Calculated properties

The (10-10) surface of LiCaAs in P-62m was studied in r2SCAN meta-GGA, where its surface formation energy equals 1.0 J m-2.
Within GGA-PBEsol, the (10-10) surface of La2BeGeSiB in P63mc is found to have a surface formation energy of 1.4 J m-2.
Within r²SCAN+rVV10, a (110)-oriented tetragonal Mo3Co4ZnGe4 surface in I-42m, tetragonal (spin polarization neglected) (remark: may be polar) is found to have a surface formation energy of 2.7 J m-2.
a (112)-oriented tetragonal manganese monoxide surface in I-4m2, tetragonal was studied in r2SCAN meta-GGA, where its surface formation energy equals 1.1 J m-2.
The (110) surface of CoZn in P4/mmm was studied in r2SCAN meta-GGA, where its surface formation energy equals 1.6 J m-2.
Within r²SCAN+rVV10, a (201)-oriented monoclinic Hg3Cd4Te6I2 surface in Cm, monoclinic is found to have a surface formation energy of 0.3 J m-2.
a (11-20)-oriented hexagonal Cr2TeSe surface in P-6m2, hexagonal was studied in r2SCAN meta-GGA, where its surface formation energy equals 0.5 J m-2.
Within r2SCAN meta-GGA, the (130) surface of Cr6PdGa4 in Cmc21 is found to have a surface formation energy of 1.5 J m-2.
Within r²SCAN+U, a (102)-oriented tetragonal BaYCuFeO5 surface in P4mm, tetragonal is found to have a surface formation energy of 1.1 J m-2.
a (100)-oriented orthorhombic MgTiTa2N4 surface in Pmma, orthorhombic was studied in r2SCAN meta-GGA, where its surface formation energy equals 2.8 J m-2.
a (11-20)-oriented hexagonal Fe6InSn surface in P-6m2, hexagonal was studied in r2SCAN meta-GGA, where its surface formation energy equals 1.5 J m-2.
Within r2SCAN meta-GGA, a (001)-oriented triclinic vanadyl arsenate surface in P1, triclinic (remark: may be polar) is found to have a surface formation energy of 0.6 J m-2.
Within r²SCAN+D4, the (14-50) surface of S in R-3 is found to have a surface formation energy of 0.2 J m-2.
a (01-12)-oriented trigonal thallous sulfide surface in P-3m1, trigonal was studied in r²SCAN+rVV10 (remark: perhaps lowered by a distortion), where its surface formation energy equals 0.3 J m-2.
Within r2SCAN meta-GGA, a (10-2)-oriented monoclinic Zr4V3CrAs4 surface in P2_1/m, monoclinic is found to have a surface formation energy of 1.9 J m-2.
a (10-11)-oriented hexagonal BeWN2 surface in P6_3mc, hexagonal was studied in r2SCAN meta-GGA (remark: may be polar), where its surface formation energy equals 2.7 J m-2.
Within GGA-PBEsol, a (11-20)-oriented hexagonal Cr5Si3 surface in P6_3/mcm, hexagonal is found to have a surface formation energy of 2.6 J m-2.
a (10-12)-oriented trigonal bismuth(III) phosphate surface was studied in r2SCAN meta-GGA (remark: perhaps lowered by a distortion), where its surface formation energy equals 0.7 J m-2.
a (2-1-13)-oriented rhombohedral Cr6CN3 surface in R3, rhombohedral was studied in r2SCAN meta-GGA, where its surface formation energy equals 1.8 J m-2.
Within r²SCAN+rVV10, a (110)-oriented monoclinic CsFeSe2 surface in C2/c, monoclinic is found to have a surface formation energy of 0.4 J m-2.
Within r²SCAN+rVV10, a (210)-oriented cubic TiMnFeGa surface in F-43m, cubic is found to have a surface formation energy of 2.2 J m-2.
Within r2SCAN meta-GGA, a (211)-oriented tetragonal Nb2V4InSn surface in P4/mmm, tetragonal is found to have a surface formation energy of 2.1 J m-2.
Within r2SCAN meta-GGA, a (001)-oriented monoclinic Fe2TaAl surface in Cm, monoclinic is found to have a surface formation energy of 2.3 J m-2.
a (111)-oriented monoclinic RbCdInBi2 surface in P2/m, monoclinic was studied in r²SCAN+rVV10, where its surface formation energy equals 0.4 J m-2.
a (221)-oriented B2 VMn surface was studied in r2SCAN meta-GGA, where its surface formation energy equals 2.5 J m-2.
Within r2SCAN meta-GGA, a (-211)-oriented triclinic Fe13Si2 surface in P-1, triclinic is found to have a surface formation energy of 2.4 J m-2.
a (010)-oriented orthorhombic BNO4 surface in Pbcm, orthorhombic was studied in r²SCAN+rVV10, where its surface formation energy equals 0.1 J m-2.
Within r²SCAN+rVV10, a (10-11)-oriented hexagonal barium chloride surface is found to have a surface formation energy of 0.5 J m-2.
Within r2SCAN meta-GGA, a (01-15)-oriented rhombohedral Mn2Fe2Co surface in R-3m, rhombohedral is found to have a surface formation energy of 2.0 J m-2.
Within r2SCAN meta-GGA, a (103)-oriented tetragonal Ti4Fe2Pd3Sn4 surface in P4_2/nmc, tetragonal is found to have a surface formation energy of 1.6 J m-2.
Within r2SCAN meta-GGA, a (100)-oriented orthorhombic NaAgMoO4 surface in Imma, orthorhombic is found to have a surface formation energy of 0.6 J m-2.
Within r2SCAN meta-GGA, a (311)-oriented cubic SnGe7 surface in P-43m, cubic is found to have a surface formation energy of 1.0 J m-2.